Calculations on PbCuF4 (C2/m) with GGA-PBEsol yield an electron effective mass of 1.91 m_e. Calculations on Ruddlesden-Popper strontium orthotitanate (I4/mmm) (under biaxial strain of +1% in the (001) plane) with GGA-PBEsol (remark: doubtful) yield an electron effective mass of 0.60 m_e. With PBEsol+U, we obtain for InBiTa2O8 (I-4) an electron effective mass of 0.95 m_e. Calculations on ordered BeSiP1.5Sb0.5 (C2) with GGA-PBEsol yield an electron effective mass of 0.27 m_e. With DFT-LDA, we obtain for Sr5N2Se2 (C2/m) (at 4 gigapascals) an electron effective mass of 0.23 m_e. With AK13, we obtain for C4H3OsO4P (Cc) (at the lattice parameters of C4H3FeO4P) an electron effective mass of 4.53 m_e. With r²SCAN, we obtain for chalcopyrite copper aluminium diselenide (under biaxial strain of +1.5% in the (100) plane) an electron effective mass of 0.15 m_e. With r²SCAN+rVV10, we obtain for C22H10Cl4N2 (P-1) an electron effective mass of 1.97 m_e. Calculations on scheelite LuNbO4 (I41/a) (+1.6% biaxial strain in the (001) plane) with GGA-PBEsol yield an electron effective mass of 2.03 m_e. With GGA-PBEsol, we obtain for ScInSe2O8 (P-3m1) an electron effective mass of 0.60 m_e. Calculations on C2H6Hg (P21/c) (on the lattice of C2H6Zn) with HSE06+D3 (remark: doubtful) yield an electron effective mass of 1.38 m_e. With N12, we obtain for C10H6Tl2F4N4 (C2/m) (at 4 gigapascals) an electron effective mass of 1.43 m_e. Calculations on K2PbBr6 (I4/m) with LAK yield an electron effective mass of 0.41 m_e. Calculations on ordered Mg0.5Cd0.5S0.75Se0.25 (Cmm2) with DFT-LDA yield an electron effective mass of 0.18 m_e. Calculations on ordered BaHf0.5Zr0.5F6 (C222) with r²SCAN (remark: doubtful) yield an electron effective mass of 8.38 m_e. Calculations on cesium cyanide (Pmmn) with r²SCAN yield an electron effective mass of 0.96 m_e. With HSE12s, we obtain for a two-dimensional structure of ordered SnSe0.5Te0.5 (in-plane strain: +2%, biaxial) an electron effective mass of 0.18 m_e. Calculations on BaVAsO6 (P-31m) with r²SCAN yield an electron effective mass of 1.58 m_e. With r²SCAN, we obtain for LiLa2AuO2Se2 (P-4m2) an electron effective mass of 0.29 m_e. Calculations on C2H10N2OS3W (P21/c) with r²SCAN+D3(BJ) yield an electron effective mass of 3.02 m_e. Calculations on ordered CdMnS0.5Se1.5 (P1) ([001] axis strained uniaxially by -1.2%) with HSE yield an electron effective mass of 0.19 m_e. With r²SCAN+rVV10, we obtain for C2H6Zn (P21/c) an electron effective mass of 1.03 m_e. Calculations on InGaMgO4 (R3m) (+1.6% (0001) biaxial strain, out-of-plane dimension fixed) with optB88-vdW yield an electron effective mass of 0.22 m_e. Calculations on Cs2BaTe2 (Ibam) (on the lattice of Cs2PbTe2) with r²SCAN yield an electron effective mass of 1.25 m_e. With r²SCAN, we obtain for Rb2InH5 (P4/mmm) an electron effective mass of 0.41 m_e. With vdW-DF-cx, we obtain for CaPb2Hf3O9 (Cmmm) (at 4.5 gigapascals) an electron effective mass of 0.56 m_e. With HSE, we obtain for FeSbTe (P21/c) (+0.75% uniaxial strain along [100]) (remark: doubtful) an electron effective mass of 0.95 m_e. With r²SCAN, we obtain for a two-dimensional structure of indium(III) iodide an electron effective mass of 1.31 m_e. Calculations on BeCd5Se6 (P3m1) with HSE yield an electron effective mass of 0.13 m_e. With DFT-LDA, we obtain for TlPbI2Br (Pmmm) (at 2 gigapascals) an electron effective mass of 0.51 m_e. With GGA-PBEsol, we obtain for yttrium(III) sulfide (Ia-3) an electron effective mass of 0.56 m_e. Calculations on ordered AlAs0.8Sb0.2 (I-4) ([001] axis strained uniaxially by +1.5%) with vdW-DF2 yield an electron effective mass of 0.07 m_e.